Simulation summary

Compound, Symmetry, Case, Method, Remark, Result, experimental value
Sn3GeSi2N8, "Pm, no. 6", "V_Si (q = 0) defect (site 1 of 2), 28-atom cell, from the pure elements", PBEsol, -, defect formation energy 10.32 eV, -
germania, "Cmmm, no. 65", "B_Ge defect (site 2 of 2), under +0.75% of biaxial strain in the (110) plane, 12.5% B", PBE, -, "cell parameter a 6.354 angstrom; cell length b 6.397 angstrom; cell length c 2.928 angstrom; ⟨dNN⟩ (dopant site, 6-fold coordination) 2.025 angstrom; per-atom volume change ΔV/V0 0.328 %", -
HInO2, "Pmn2_1, no. 31", "(100) face, 10.0 Å film", PBE+D3, -, ionization potential (IP) 6.49 eV, -
Si3C2Ge, Pmm2, "Ga substituting for Si (site 2 of 4), 1 in 12", AM05, doubtful: it includes the strain energy of another functional's geometry, substitutional energy -0.28 eV, -
zinc-blende gallium(III) nitride, -, "(110) face, 11.1 Å film", GLLB-SC, -, theoretical E_gap 3.16 eV, "bulk GaN (zinc blende, F-43m): band gap = 3.28 eV (direct)"
Nb2SiN, "P4/mmm, no. 123", -, PBE, -, D(E) averaged from about 0.4 eV below to about 0.4 eV above EF 0.599 states/eV per atom, -
GeSi2, "C2/m, no. 12", "(001) face, 4.5 Å film, hydrogen-capped", HSE06@PBE, -, ionization potential (IP) 5.47 eV, -
Ga3PAsSb, "P3m1, no. 156", "Sn_Sb defect, 1 in 4", WC, doubtful, M_tot per cell 0.001 μ_B; largest single-site spin moment (m_max) 0.000 μ_B, -
pyrite-type palladium diselenide, -, "I_Se defect, 1 in 16", r2SCAN, -, "cell parameter a 6.274 angstrom; ⟨dNN⟩ (dopant site, 4-fold coordination) 2.821 angstrom; per-atom volume change ΔV/V0 1.771 %", -
Re2AlB2, Cmmm, "(110) surface, 5.9 Å film", PBEsol, -, surface formation energy 3.14 J m⁻², -
CrPtSe4, -, freestanding sheet, r2SCAN, -, net magnetic moment μ 0.42 μB/atom, -
cristobalite-type BPO4, I-4, "neutral P vacancy, 30-atom cell, from the pure elements", vdW-DF-cx, doubtful: it includes the strain energy of another functional's geometry, defect formation energy 15.25 eV, -
ordered Sc0.5In0.5N, "P4/mmm, no. 123", -, PET-MAD-S 1.6 (machine-learned potential), without LO-TO splitting, highest optical phonon frequency at Γ 517 cm^-1, -
tungsten, "Im-3m, no. 229", -, PBE, -, D(E) averaged from about 0.4 eV below to about 0.4 eV above EF 0.482 states/eV per atom, -
ordered CdS0.75Te0.25, "R-3m, no. 166", "(11-20) face, 9.7 Å film", r2SCAN+D3(BJ)-ATM, -, theoretical E_gap 0.00 eV, -
Ni3In, "Pm-3m, no. 221", "(111) face, 4.3 Å film", RPBE, doubtful: it includes the strain energy of another functional's geometry, surface formation energy 1.25 J m⁻², -
KRbSn2O3, "R-3m, no. 166", -, revPBE, -, theoretical E_gap 1.35 eV, -
Heusler TiCo2Sn, Fm-3m, -, PBEsol, "doubtful: the average over energy may be far from the value at the Fermi level itself, and can even change the other way", spin polarization near the Fermi level 36.35 %, -
ordered In0.5Al0.5P, "P-4m2, no. 115", "Pb_In defect, 1 in 8", HSE06, -, theoretical width of the largest electronic gap close to EF 1.010 eV; theoretical electronic gap between occupied and empty levels 0.000 eV, "In0.5Al0.5P (alloy, F-43m): smallest direct gap = 2.61 eV (film, 6e+17 carriers per cm³, p-type cladding layer in laser structure, photoreflectance)"
KZnBi, "P4/nmm, no. 129", -, PBEsol, -, formation energy per atom -0.25 eV atom⁻¹, -
chromium tantalate, "Cmmm, no. 65", -, PBE, -, cell parameter a 6.514 angstrom; cell length b 6.637 angstrom; cell length c 3.072 angstrom; volumetric mass density 7.425 g/cc; mean distance to the closest neighbouring atom 1.995 angstrom; shortest nearest-neighbor distance 1.984 angstrom, -
Ni2Ge, Pnma, "(010) surface, 3.8 Å film", r2SCAN, doubtful: it includes the strain energy of another functional's geometry, surface formation energy 1.72 J m⁻², -
PtSTe, "P3m1, no. 156", "(11-20) face, 9.6 Å film", PBE+rVV10L, -, workfunction 5.03 eV, -
ordered Ga0.2Al0.8, "C2/m, no. 12", "(001) face, 12.1 Å film", PBEsol, -, mean distance to the closest neighbouring atom 2.743 angstrom; separation of the film's two opposite outermost atomic planes 10.68 angstrom; shortest nearest-neighbor distance 2.708 angstrom, -